optB88-vdW//rev-vdW-DF2 predicts that the reaction CH3CH2C(O)CCHCHCH* → CH3CH2C(O)CCHCHC* + H* on Co(0001) (remark: the same calculation in rev-vdW-DF2 missed its lab check) has an activation energy from the adsorbed reactant of 0.49 eV. GGA-PBEsol predicts that the Al_Ni substitution at the CSL Σ5 (310)[001] symmetric tilt boundary in CaF2-structured NiSi₂ (1 solute atom per 0.92 nm²) (remark: not checked against measurements; the fracture surfaces are metastable; the cut leaves faces that lie above the crystal's plain ones) has a Rice-Wang strengthening energy per solute atom (positive = strengthening, negative = embrittling), solute in its most stable site on either fracture surface of -1.03 eV. harmonic transition-state theory on optB88-vdW//rev-vdW-DF2 predicts that the reaction Hf(HBr)(NH)* → Hf(NH)* + HBr* on Hf/N-terminated HfN(100) (remark: the same calculation in rev-vdW-DF2 missed its lab check on barriers; the program warned about an electronic state; a pose with a barely broken bond is lower; a lower path, on which other bonds change too, may exist; a reactant or product has no intact minimum) has a log10 of the forward rate constant in s⁻¹ at 200 °C of 6.2, a log10 of the forward rate constant in s⁻¹ at 300 °C of 7.3 and a log10 of the forward rate constant in s⁻¹ at 400 °C of 8.0. HSE06 gives an N vacancy with added S near the interface of SiO2 on Si3N4 (1.1 Å deep in a-SiO₂, measured from interface 1) (remark: one site in one model; shallow levels aren't counted) a stable charge state q at E_F = E_V (amorphous Si₃N₄) of 1 e and a stable charge q with the Fermi energy at the amorphous Si₃N₄ conduction-band edge of -1 e. ωB97M-V/SMD//B3LYP-D4 with no outer waters predicts that [MoO₃(H₃SiO₄)₂(H₂O)]²⁻ dissolved in water (distorted octahedral, singlet, ligand bound by 2 O, protonated at O ×6; ligand, in any protonation state: silicate) has an IAO charge on Mo of 1.82 e, an average charge of one H₃SiO₄ ligand from intrinsic atomic orbital analysis of -0.76 e, an IAO fragment charge of coordinated H2O of 0.04 e, an average partial charge on an oxo oxygen atom from intrinsic atomic orbital analysis of -0.79 e and a most positive H atomic charge (IAO) of 0.421 e. r²SCAN gives an O atom (of a hydroxyl; neighbours Ga at 1.84 Å (which has 4 O), In at 2.12 Å (5 O); H at 1.042 Å; 1.04 Å from the defect) at interstitial H (charge +1; as a hydroxyl; nearest metals Ga at 2.3 Å, In at 2.7 Å, In at 2.8 Å, Ga at 2.8 Å and In at 3.0 Å) in InGaZnO₄ in the amorphous phase (remark: not checked against measurements; a learned potential made the glass; without the cell's charged background, about 0.2 eV higher per unit of positive charge; with the core hole its sign may differ) an initial-state ΔBE(O 1s) vs. the O mean in the defect-free film of 0.70 eV and an initial-state chemical shift of the O 1s XPS binding energy from the same atom's defect-free value of 1.19 eV. r2SCAN with spin–orbit coupling + Boltzmann transport with a constant mean free path predicts that orthorhombic SrAu₂ (Imma) (r2SCAN-relaxed structure, a < b < c) (remark: not checked against measurements) has a three-axis average of the transverse orbital MR at a field-mean free path product of 100 T nm of 1.9 %, a three-axis average of the transverse orbital MR at a field-mean free path product of 1000 T nm of 46 %, an orbital Δρ_∥/ρ_0 averaged over three axes at Bℓ = 100 T·nm of 0.72 % and an orbital Δρ_∥/ρ_0 averaged over three axes at Bℓ = 1000 T·nm of 14 %. PBE0-D3(BJ)/SMD//B3LYP-D4 gives the aqueous cleavage of the Ga-O bond of Ga(OH)2(H2O)-OIn(OH)2(H2O) (a cluster model of an oxide of In, Ga, Zn or Sn, such as IGZO or ITO) by HF with H3O⁺ (3 further explicit waters, etchant at 1 mol/L, its parts already together, a path on which the metal first binds the new group) (remark: this method missed its lab check; the metal has fewer neighbors than in many solids, so may react far more easily than its film; the metal may hold too few waters; ωB97M-V's barriers on metals are below measured ones; forms with a further bridge, which can be much lower, were left out) a ΔG‡(25 °C, largest rise from reactants or any earlier minimum) of 49.3 kJ mol⁻¹ and a lg(k/s⁻¹) per bond from Eyring theory at 25 °C and c(preassociated etchant) = 1 mol/L of 4.2. r2SCAN + defect scattering theory gives In at the Co position in cubic CoSi₂ (Fm3̄m) (remark: not checked against measurements) a specific residual resistivity (dilute limit) of 4.94 μΩ cm per at.%. PBE0-D3(BJ) gives the gas-phase reaction SiMe3(NHMe) → SiHMe3 + HN=CH2 an imaginary frequency of the transition state (absolute value) of 622 cm-1, a d_TS(C-H), breaking bond of 1.430 Å, a d_TS(Si-N), breaking bond of 2.220 Å and an internuclear distance of the partially formed Si-H bond in the activated complex of 1.637 Å. LDA predicts that an uncharged 180° domain wall in an SnS-type monolayer of SnS (at +4% strain along the armchair axis with the other axis held, started between two rows, two walls per 10 cells) (remark: not checked against measurements; the wall may be at a saddle, and functionals differ widely) has a domain-wall energy per unit length (negative when stripes are favoured) of 19.85 meV/Å, a wall width (from the steepest gradient between rows) of 9.8 Å and a maximum polar displacement between domain walls normalized to the single-domain value of 0.93. r2SCAN+rVV10 predicts that monoclinic (P21/c) HfO2 with Y on 6.25% of the cation sites, Sc on 6.25% of the cation sites and compensating vacancies on 3.12% of the O sites (stress-free, one quasi-random Hf28Y2Sc2O62 cell) (remark: not checked against measurements) has a shortest lattice parameter of the pseudocubic cell of 5.134 Å, an intermediate pseudocubic lattice parameter of 5.173 Å and a longest edge of the pseudocubic cell of 5.286 Å. RPBE on rescaled r2SCAN geometries predicts that a freestanding 1.71 nm (100) film of cubic Rh (Fm3̄m) (9-layer slab) (remark: this method missed its lab check on elements' work functions) has a WF of 4.88 eV. r2SCAN molecular dynamics predicts that a recoiling N atom in AlN (P63mc) (wurtzite structure, bonded to 4 Al, 192-atom cell at 0 K, kicked along [0.11 0.08 -0.19 -1], 10° from pointing at a bonded neighbour, on a line that passes 0.3 Å from the Al atom 1.9 Å ahead, one trajectory after a recoil of 51.4 eV) has a time of maximum potential energy of 51.9 fs, a distance of the primary knock-on atom (PKA) from its initial position when the potential energy is highest of 2.49 Å, a minimum Al–Al pair separation r_min attained in the simulation box of 1.80 Å, a shortest Al-N interatomic distance in the supercell during the trajectory of 1.02 Å and a minimum N–N pair separation r_min attained in the simulation box of 1.33 Å. ωB97M-V/SMD//B3LYP-D4 predicts that the aqueous cleavage of the Si-O bond of SiF3-OSi(CH3)3 (a cluster model of a silylated oxide or low-k film) by HF (plus 3 explicit H2O, etchant conc. 1 M, proceeding associatively) (remark: this method missed its lab check) has a Gibbs free energy of the reactant complex relative to the separated reactants at 25 °C of 27.2 kJ mol⁻¹, a G(TS1) − ΣG(isolated reactants) at 25 °C (Si–F bond formation and 2 H transfers) of 40.6 kJ mol⁻¹, a G_rel of the 1st intermediate (adduct, T = 25 °C, referenced to separated reactants) of 15.1 kJ mol⁻¹, a ΔG(TS2) vs. separated reactants (Si–O formation, 2 H transfers, 25 °C) of 33.5 kJ mol⁻¹, a G(INT2, adduct) − G(separated reactants) at 25 °C of 0.0 kJ mol⁻¹ and a Gibbs free energy change from the isolated reactants to the third transition state (coupled Si-O cleavage and H transfer) at 25 °C of 43.3 kJ mol⁻¹. binary-encounter-Bethe (BEB) theory on Hartree-Fock orbitals with an ωB97M-V threshold gives gaseous AlCl2(SH) (name: dichloro(sulfanyl)aluminium) (remark: not checked against measurements) a total electron impact ionisation cross-section at 12 eV of 0.220 Å², a total electron impact ionisation cross-section at 15 eV of 1.55 Å², a total electron impact ionisation cross-section at 20 eV of 4.77 Å², a total electron impact ionisation cross-section at 30 eV of 8.81 Å², a total electron impact ionisation cross-section at 50 eV of 11.8 Å² and a total electron impact ionisation cross-section at 70 eV of 12.2 Å².